First-principles data

Al2GaY5 (I4/mcm) by r2SCAN meta-GGA => local magnetic moment on Ga 0.04 μ_B
K2CoP4O12 (Cc) by r²SCAN+U => local magnetic moment on Co 2.64 μ_B
Ti5CrRu6 (Immm) by r2SCAN meta-GGA => local magnetic moment on Cr 2.59 μ_B
NiPtCm2O6 (P21/c) by r²SCAN+U => local magnetic moment on Ni 1.67 μ_B, local magnetic moment on Pt 0.05 μ_B
CeFeSb2 (C2/m) by r2SCAN meta-GGA => local magnetic moment on Ce -0.95 μ_B, local magnetic moment on Fe 3.07 μ_B
RbPu2Br5 (I4/mcm) by r²SCAN+U => local magnetic moment on Pu 5.57 μ_B
As2NbNiSr (I-4m2) by r2SCAN meta-GGA => local magnetic moment on Nb 0.24 μ_B, local magnetic moment on Ni 0.11 μ_B
CCo2NiSc (P4/mmm) by r2SCAN meta-GGA => local magnetic moment on Sc -0.22 μ_B, local magnetic moment on Co 1.47 μ_B, local magnetic moment on Ni 0.48 μ_B, local magnetic moment on C 0.12 μ_B
GdRu2Si4Y (Pm) by r2SCAN meta-GGA => local magnetic moment on Gd 7.07 μ_B
CrRbSe2 (R-3m) by r²SCAN+rVV10 => local magnetic moment on Cr 3.00 μ_B, local magnetic moment on Se -0.11 μ_B
FeV10 (C2/m) by r2SCAN meta-GGA => local magnetic moment on Fe -1.57 μ_B
Eu6NbO12 (R-3) by r2SCAN meta-GGA => local magnetic moment on Eu 5.89 μ_B